Computed values

## SiO2/GaN(1-100), Si atom (bonded to 1 H at 1.44 Å and 3 O at 1.59 to 1.60 Å; bonded to the added H; 1.9 Å into the amorphous SiO2 from the interface) at an N vacancy with added 2 H (charge 0; spin moment 1 μB; 0.3 Å into the amorphous SiO2 from the interface) in a stack
PBEsol ΔSCF on HSE06 geometries results
remark: atoms' shifts narrowly missed their lab check; one small model of the interface; the mean of any spin-split line; atoms move off their sites; a lower structure may be missing; the frozen core made Si's shifts 12% too large in test molecules
EB(Si 2p, with defect) − EB(Si 2p, same atom without defect): -0.27 eV

## a free-standing (101) film of 6 cation layers cut from tetragonal (P42/nmc) ZrO2, indexed on a 3.6 × 3.6 × 5.2 Å cell, bare, doped with 2 Nd for Zr and 1 O vacancy per 45 Å² cell, dopants in the second cation layer
r2SCAN+rVV10 results
remark: not checked against measurements
dopant-induced mean bond-vector change of cation layer 1 (layers counted from the face near the dopants): 0.54 Å
dopant-induced mean bond-vector change of cation layer 2 (layers counted from the face near the dopants): 0.38 Å
dopant-induced mean bond-vector change of cation layer 3 (layers counted from the face near the dopants): 0.15 Å
dopant-induced mean bond-vector change of cation layer 4 (layers counted from the face near the dopants): 0.06 Å
dopant-induced mean bond-vector change of cation layer 5 (layers counted from the face near the dopants): 0.03 Å
dopant-induced mean bond-vector change of cation layer 6 (layers counted from the face near the dopants): 0.04 Å

## amorphous SiOCN (hydrogen content 11 at.%, cell composition Si40O40N18C10H14), reaction Si-N + CH3OH → Si-OCH3 + H-N of one molecule with one Si-N bond, single site selected for a low product, r(Si–N) = 1.75 Å, 2 O + 2 N on the attacked Si, 3 Si on the leaving N, angles to the bond 125°/126°
r2SCAN+rVV10 results
remark: not checked against measurements; the glass is a bond-switching model
pre-reaction complex (PRC) formation energy from the free gas molecule and the empty glass host: -0.80 eV

## theta-Al2O3 (C2/m), Mg on Al's site next to N on O's site, charge +1, spin 1/2, on the O site with 3 Al at a mean 1.83 Å and the Al site with 6 O at a mean 1.93 Å, about C1 symmetry
DD-PBE0 on HSE06 geometries results
net spin magnetization summed over all Al sites: 0.00 electrons
net spin magnetization summed over all Mg sites: 0.01 electrons
net spin magnetization summed over all N sites: 0.73 electrons
net spin magnetization summed over all O sites: 0.25 electrons

## clean TiN(100) slab, C atom (in C6H5CoO; bonded to O and Co, and to Ti of the surface) of the adsorbed product of the step CoCp(CO)2 → Co(C5H5)(CO)* + CO*, θ = 0.86 nm⁻²
PBEsol ΔSCF on r2SCAN+rVV10 geometries results
remark: not checked against measurements; the product may have lower forms
vacuum-referenced C 1s binding-energy shift ΔEb (adsorbate-free work function φ added) from C attached to O and Co in gaseous (η⁵-C₅H₅)Co(CO)₂: -4.43 eV

## substitutional N on the O site near the interface of Al2O3 on GaN(0001), 4.6 Å from the N-face GaN (000-1) interface (interface 2) into the amorphous Al2O3, bonded to 3 Al
r2SCAN results
remark: one site in one model; the same calculation in HSE06 missed its lab check
U_eff = E(q+1) + E(q−1) − 2E(q) at q = 0: 0.82 eV

## (110)-oriented Si slab terminated with one H per top atom and then given 2.4 F-for-H substitutions per nm², recoil ejection of F from the surface, 7.028 eV F recoil perpendicular to and away from the surface, outermost site, 1 F–Si surface bond, cell area 1.25 nm², 0 K, one run
r2SCAN molecular dynamics results
sphere-integrated magnetic moment on the F after 6.6 fs: 0.00 μB
sphere-integrated magnetic moment on the F after 14.26 fs: 0.00 μB
sphere-integrated magnetic moment on the F after 23.14 fs: 0.00 μB
sphere-integrated magnetic moment on the F after 33.64 fs: 0.38 μB
sphere-integrated magnetic moment on the F after 47.14 fs: 0.48 μB
sphere-integrated magnetic moment on the F after 62.14 fs: 0.53 μB

## a-GeO2, reaction Ge-O + HBr → Ge-Br + H-O of one molecule with one Ge-O bond, one site chosen for a low-lying TS, d(Ge–O) = 1.75 Å, ∠Ge–O–Ge = 127°, 4 O on the attacked Ge, 2 Ge on the leaving O
transition-state theory on r2SCAN+rVV10 results
remark: not checked against measurements; a learned potential made the glass; the highest of 2 saddles; no tunnelling or back reaction
log10(A/s⁻¹) at 25 °C (ZPE term included in A): 12.3
log10(k/s⁻¹) at 400 °C, with the molecule already next to the bond: 8.6
log10 of the number of reactions per bond per second at 400 °C when equilibrated with the gas at 1 bar: 5.3
log10(A/s⁻¹) at 400 °C (ZPE term included in A): 12.0
log10(k/s⁻¹) at 900 °C, with the molecule already next to the bond: 9.9
log10 of the number of reactions per bond per second at 900 °C when equilibrated with the gas at 1 bar: 5.4

## reaction AlI3* + NiCl2* → AlClI3* + NiCl* on the Al-terminated NiAl(100) surface
r2SCAN+rVV10//rev-vdW-DF2 results
remark: this method puts whole depositions too far uphill; an adsorbate has partly split
energy of reaction with all species adsorbed separately: -0.15 eV

## H3PO4-mediated aqueous Si–O bond hydrolysis in the Si(NH2)(OH)2-OSiH3 cluster model of SiO_xN_y, extra explicit waters: 3, etchant: 1 M, mechanism: associative, path: alternative to the lowest found
ωB97M-V/SMD//B3LYP-D4 results
remark: this method missed its lab check
largest free energy barrier at 25 °C measured from the reactants or any preceding minimum: 62.2 kJ/mol

## Nb (No. 229), S_i at the pure screw dislocation, b = (1/2)⟨111⟩,, slip vector 1/2⟨111⟩, line sense along ⟨111⟩, one defect per 8.5 Å of dislocation length
PBEsol results
remark: the same calculation in r2SCAN missed its lab check in other metals
Eb to the dislocation, positive if attractive: 0.63 eV

## a free-standing (110) film of 8 cation layers cut from monoclinic (P21/c) HfO2, with 3 HCl taken up on each face per 38 Å² cell
r2SCAN+rVV10 results
remark: not checked against measurements
tension-positive surface stress at right angles to the cell's 5.25 Å side: -2.44 N/m

## the reaction Al(CH3CH(CH2)CH3)3* + ZrCp2Cl2* → Al(CH3CH(CH2)CH3)3Cl* + ZrCp2Cl* on Al-terminated D023-ZrAl3(110)
harmonic transition-state theory on rev-vdW-DF2 results
remark: this method missed its lab check on barriers; a reactant or product has no intact minimum
log10 of the reverse reaction rate per site in s⁻¹ at unit coverages and 300 °C: -5.7

## wurtzite AlN (P63mc), Sc on Al's site next to a vacancy of N, charge +2, spin 1/2, about Cs symmetry, nucleus: N with 4 Al at 1.82 to 1.91 Å, 4.71 Å from the atom with the most spin, mean of 2 alike
PBEsol on HSE06 geometries results
a_iso(¹⁴N): 3.44 MHz
nitrogen-14 anisotropic hyperfine parameter (A∥ − a)/2: 1.28 MHz
¹⁴N nuclear quadrupole coupling constant: 0.28 MHz
spin-up minus spin-down electron count in the atom's Voronoi cell: 0.025 electrons

## amorphous In-Ga oxide (In:Ga = 1:2), O atom (bonded to 3 Ga at 1.86 to 2.00 Å), defect-free, quenched sample 6
LAK on r2SCAN geometries results
remark: such values missed their lab check; a learned potential made the glass
C_Q (e²qQ/h) of ¹⁷O: 5.34 MHz

## 4H-SiC, (F_C + C_Si) complex, 4H polytype, charge +2, spin 1/2, on the hexagonal site of Si and the quasi-cubic site of C, about Cs symmetry, nucleus: Si with 4 C at 1.87 to 1.92 Å, 2.69 Å from the atom with the most spin, mean of 2 alike
r2SCAN on HSE06 geometries results
remark: the isotropic part lacks core polarization
isotropic ²⁹Si hyperfine parameter A_iso: -76.6 MHz
A_dip(²⁹Si) (A∥ = A_iso + 2A_dip): -4.52 MHz

## 2H-MoS2 (P63/mmc), Ta on Mo's site next to a vacancy of S, 2H polytype, at the measured lattice, charge -1, atom: Mo with 5 S at 2.38 to 2.40 Å, 2.4 Å from the defect
HSE06 ΔSCF on r2SCAN geometries results
remark: such values missed their lab check, which had only other elements
Mo 3d core-level binding energy shift from the defect-free crystal: -0.70 eV

## wet-etch step in which aqueous OH⁻ breaks the Si-O bond of the SiO2 cluster model Si(OH)2F-OSiH3, extra explicit waters: 6, etchant: 1 M, mechanism: associative, path: alternative to the lowest found
ωB97M-V/C-PCM//B3LYP-D4 results
remark: this method missed its lab check
largest free energy barrier at 25 °C measured from the reactants or any preceding minimum: 55.5 kJ/mol

## orthorhombic Sb2Se3, Li_i center, atoms exchanged with reservoirs of the pure elements
rev-vdW-DF2 with HSE06 band edges results
remark: a lower state may be missing; not checked against measurements
E_form (EF at midgap): -1.48 eV
energetically most favorable charge state, Fermi level halfway between VBM and CBM: 1 e

## cubic Y2O3, (N_O + Al_Y) complex, charge +2, C1 symmetry, local vibrational mode: the 4th highest of 5
r2SCAN results
modal KE fraction (O neighbour, 1.81 Å from defect Al): 0.47
proportion of the vibrational mode's kinetic energy localised on the aluminum of the defect: 0.20
proportion of the vibrational mode's kinetic energy localised on the nitrogen of the defect: 0.08
tilt of the defect Al atom's oscillation direction away from ⟨110⟩: 17 degrees

## amorphous SnO2, reaction Sn-O + NH3 → Sn-NH2 + H-O of one molecule with one Sn-O bond, at one 2.07 Å bond picked as typical, with the attacked Sn bonded to 5 O, and the leaving O to 3 Sn at angles of 113° and 128° to the bond
PBE0-D3(BJ) on r2SCAN+rVV10 geometries results
remark: a learned potential made the glass; the attacked bond doesn't fully break
calculated electronic gap of the cell at k = 0 in the transition state (TS): 2.67 eV
calculated Eg(Γ) of the product cell: 2.89 eV

## β-Ga2O3, (Va_O + C_O) complex, 3-fold Ga-coordinated O site (mean distance 1.91 Å) and 4-fold Ga-coordinated O site (mean distance 2.01 Å), total magnetic moment 0 μB for q = +2 and 1 μB for q = +1, metastable configuration for q = +2
r2SCAN results
remark: one charge is never the lowest (negative U); such barriers missed their lab check, and real ones can be far lower
classical electron capture barrier at charge +2 from the configuration coordinate diagram: 0.47 eV
Marcus barrier for electron capture in charge state +2: 0.49 eV

## gaseous IrCp(vtms)⁻, doublet, rearranged, anion of: (cyclopentadienyl)(vinyltrimethylsilane)iridium
ωB97X-D3(BJ) results
Ir partial atomic charge (Hirshfeld): 0.02 e
Hirshfeld spin on Ir: 0.73

## OH-terminated α-cristobalite SiO2(101) with 4.9 single Si-OH groups per nm², band of the skeletal bend at CH bonded to two C and Ru (mixed with the antisymmetric Ru-C stretch of CH bonded to two C and Ru; the lower in wavenumber of 2 such; 2 modes per cell) at the reacting site before the step O-Ru(C5H5)* + H2O → O-Ru(OH)* + CpH (earlier: RuCp2 binds at O-H and loses Cp as CpH), cell covering 1.6 square nanometres
PBEsol results
remark: not checked against measurements; rough, from few k-points
sum of the two in-plane components of the infrared intensity per cell: 1.4 km/mol

## indium phosphide (InP), Tc_In center, spin-polarized, total moment 1 μB at charge state +1 and 0 μB at charge state 0
r2SCAN results
remark: such energies were too low in their lab check
vertical transition energy for radiative electron capture, initial charge state +1: 0.68 eV
vertical photoionisation energy for electron release from charge state 0: 0.86 eV
Eem^vert (h⁺ capture, initial q = 0): 0.17 eV
vertical optical ionization energy, hole to the valence band, initial charge state +1: 0.35 eV

## zinc-blende GaAs (F-43m), O on As's site next to a vacancy of As, net spin 1 μB at charge +1 and 0 μB at charge 0, in a metastable form at charge +1
r2SCAN results
remark: one charge is never the lowest (negative U); other motions may carry the capture; one vibration describes it poorly; from an extrapolated curve; such barriers missed their lab check, and real ones can be far lower
Marcus barrier for electron capture in charge state +1: 0.17 eV

## isolated Ti adatom on Cu(100) under 3% biaxial compressive strain
PBEsol results
remark: the same calculation in r2SCAN+rVV10 missed its lab check on metal adatoms
Ead, free-atom reference (negative for exothermic adsorption): -4.117 eV

## In-Ga-Zn oxide (amorphous, 1:4:1 metal atomic ratio), Ga atom (bonded to 5 O at 1.89 to 1.99 Å), pristine structure from quench run 3
r2SCAN with semicore states results
remark: such values missed their lab check; a learned potential made the glass
⁷¹Ga quadrupolar coupling constant C_Q: 26.2 MHz

## outward migration of oxygen at Ti(0001), oxygen at 1.9 atoms per nm², moving from its lowest energy minimum at depths of 2.15 to 4.3 Å to its lowest at depths up to 2.15 Å
rev-vdW-DF2 + harmonic transition-state theory results
remark: this method missed its lab check; magnetic, but relaxed without spin; a lower route may have been missed
lg(k/s⁻¹) at 200 °C: -9.6
lg(k/s⁻¹) at 300 °C: -5.7
lg(k/s⁻¹) at 400 °C: -2.9

## interstitial Ni in a-SiCN:H with 39 at.% H, net charge 0, mean of the cells
r2SCAN results
remark: the glass is a bond-switching model
Bader charge on the nickel (Ni) atom before migration: -0.22 e

## Al3Nb (I4/mmm), interstitial N next to a vacancy of Al, vacancy on the 2b Al site, D022 structure
r2SCAN results
ΔV_rel, 256-site supercell: 2.8 Å^3
minimum interatomic distance between the defect atom and Al: 1.98 Å
separation between the N defect and the vacancy center: 1.93 Å
Bader charge of the N defect atom: -2.23 e

## a-CaMgSi2O6, reaction Mg-O + NH3 → Mg-NH2 + H-O of one molecule with one Mg-O bond, arithmetic mean across 3 typical bonds
r2SCAN on r2SCAN+rVV10 geometries results
remark: the same calculation in r2SCAN+rVV10 missed its lab check on reaction energies; a learned potential made the glass; the search is unsure in glasses with a metal; many such bonds gave no path; at some sites the attacked bond doesn't fully break; at some sites the product is barely a minimum
energy change on reaction, starting from the free gas and the gas-free glass (negative when favoured): 1.86 eV